bcc Ir; LAK; DOS near EF (about ±0.2 eV) 1.084 states/eV per atom; mean carrier speed at the Fermi energy 6.343 10⁵ m/s; electron spin polarization in an energy window around EF -34.58 %; highest spin magnetic moment among all atomic sites 1.338 μ_B
Sr2ZrTaO6 (space group P4/mmm), lattice parameters set to Ba2ZrTaO6 values; AM05; DOS near EF (about ±0.2 eV) 0.196 states/eV per atom
Zn2PbBi (space group Pm); DFT (PBEsol); DOS near EF (about ±0.2 eV) 0.379 states/eV per atom; mean carrier speed at the Fermi energy 10.17 10⁵ m/s; Hill-averaged shear modulus GH 20.96 GPa; Young's modulus (Voigt–Reuss–Hill average) 56.06 GPa; Poisson's ratio (Hill) 0.338; longitudinal sound velocity vl (polycrystalline) 2.950 km/s
LaIrPb3 (space group I4mm); DFT (PBEsol); DOS near EF (about ±0.2 eV) 0.355 states/eV per atom; elastic modulus C11 105.1 GPa; elastic modulus C12 38.13 GPa; elastic modulus C13 54.56 GPa; elastic modulus C33 93.12 GPa; elastic modulus C44 -10.39 GPa
CdTaO3 (space group Pm-3m); DFT (PBE); DOS near EF (about ±0.2 eV) 0.394 states/eV per atom; Hill-averaged shear modulus GH 59.15 GPa; Young's modulus (Voigt–Reuss–Hill average) 161.3 GPa; elastic modulus C11 370.0 GPa; elastic modulus C12 109.5 GPa; elastic modulus C44 32.64 GPa
MoPBr (space group P-6m2); rVV10; DOS near EF (about ±0.2 eV) 1.104 states/eV per atom
ordered NbW0.5Mo1.5 (space group Cmm2), ε_biax = -2% in the (001) plane; DFT (LDA); DOS near EF (about ±0.2 eV) 0.511 states/eV per atom
V4Pd2AlBi (space group Cm); r²SCAN+rVV10; DOS near EF (about ±0.2 eV) 0.848 states/eV per atom
CoCrGe2 (space group P21), uniaxial strain ε = -1% along [001]; vdW-DF2; DOS near EF (about ±0.2 eV) 0.708 states/eV per atom; electron spin polarization in an energy window around EF -9.46 %; highest spin magnetic moment among all atomic sites 0.970 μ_B
In3Ga2AsSb4 (space group R3m), -2.4% biaxial strain in the (0001) plane; DFT (PBEsol) (remark: doubtful); DOS near EF (about ±0.2 eV) 0.079 states/eV per atom
HfMoCl6 (space group P312), P = 3 GPa; DFT (r2SCAN); DOS near EF (about ±0.2 eV) 0.388 states/eV per atom; electron spin polarization in an energy window around EF -100 %; highest spin magnetic moment among all atomic sites 1.781 μ_B
ordered CdS0.5Se0.5 (space group R-3m); optB88-vdW (remark: doubtful); DOS near EF (about ±0.2 eV) 0.132 states/eV per atom
BaHfH6 (space group R-3m), P = 1.5 GPa; DFT (PBE); DOS near EF (about ±0.2 eV) 0.077 states/eV per atom
NiSi (space group Pmmn); DFT (PBE); DOS near EF (about ±0.2 eV) 0.292 states/eV per atom; mean carrier speed at the Fermi energy 5.785 10⁵ m/s
1T-TaSe2, ε_biax = -3% in the (0001) plane; PBE+D3(BJ); DOS near EF (about ±0.2 eV) 0.448 states/eV per atom; mean carrier speed at the Fermi energy 6.437 10⁵ m/s; E_strain 21.87 meV atom⁻¹; avg. in-plane stress (+ = tension) -5.725 GPa
Ni2PdIn3 (space group Cmmm), +3% biaxial strain in the (001) plane; BLYP; DOS near EF (about ±0.2 eV) 0.556 states/eV per atom
CuGaO2 (space group Cmc21), P = 2.5 GPa; DFT (PBEsol) (remark: doubtful); DOS near EF (about ±0.2 eV) 0.110 states/eV per atom
ScHf5 (space group P-62m), P = 4 GPa; DFT (r2SCAN); DOS near EF (about ±0.2 eV) 0.582 states/eV per atom
YB6 (space group Pm-3m); SCAN; DOS near EF (about ±0.2 eV) 0.117 states/eV per atom
TaNbCN (space group Pmm2); DFT (PBE); DOS near EF (about ±0.2 eV) 0.549 states/eV per atom; mean carrier speed at the Fermi energy 3.595 10⁵ m/s
TaS2, sheet; WC; DOS near EF (about ±0.2 eV) 0.517 states/eV per atom
KScNb2O6 (space group Amm2); DFT (PBE); DOS near EF (about ±0.2 eV) 0.334 states/eV per atom
L12 Pd3Fe (space group Pm-3m); DFT (PBE) (remark: doubtful); DOS near EF (about ±0.2 eV) 0.897 states/eV per atom
YAg3C (space group Pm-3m); DFT (LDA); DOS near EF (about ±0.2 eV) 0.743 states/eV per atom; Hill-averaged shear modulus GH 27.50 GPa; Young's modulus (Voigt–Reuss–Hill average) 77.07 GPa; elastic modulus C11 171.4 GPa; elastic modulus C12 109.7 GPa; elastic modulus C44 25.45 GPa
TaNb2P3 (space group P-3m1); DFT (PBEsol); DOS near EF (about ±0.2 eV) 0.725 states/eV per atom
WO (space group Pm-3m); DFT (PBEsol); DOS near EF (about ±0.2 eV) 0.780 states/eV per atom; Hill-averaged shear modulus GH 119.7 GPa; Young's modulus (Voigt–Reuss–Hill average) 320.2 GPa; elastic modulus C11 595.3 GPa; elastic modulus C12 197.1 GPa; elastic modulus C44 83.99 GPa
Re2HgGa (space group P4/mmm); DFT (PBE); DOS near EF (about ±0.2 eV) 0.930 states/eV per atom; mean carrier speed at the Fermi energy 4.502 10⁵ m/s
Ag3Zn3CdSn (space group Pmm2), ε_biax = +1.6% in the (100) plane; rev-vdW-DF2 (remark: doubtful: the k-mesh, or the interpolation on it, may be too coarse); DOS near EF (about ±0.2 eV) 0.289 states/eV per atom
W2AgNi (space group Pmmm); DFT (PBEsol); DOS near EF (about ±0.2 eV) 1.023 states/eV per atom; mean carrier speed at the Fermi energy 3.734 10⁵ m/s
AlCoNi (space group P3m1), lattice parameters set to FeCoNi values; DFT (PBEsol); DOS near EF (about ±0.2 eV) 1.210 states/eV per atom; mean carrier speed at the Fermi energy 2.264 10⁵ m/s; electron spin polarization in an energy window around EF -63.53 %; highest spin magnetic moment among all atomic sites 1.264 μ_B
TiReS4 (space group P-6m2); DFT (LDA); DOS near EF (about ±0.2 eV) 0.733 states/eV per atom; highest spin magnetic moment among all atomic sites 0.000 μ_B
Sc2MnSiN4 (space group P-6m2); DFT (PBEsol); DOS near EF (about ±0.2 eV) 0.253 states/eV per atom; electron spin polarization in an energy window around EF -37.82 %; highest spin magnetic moment among all atomic sites 3.253 μ_B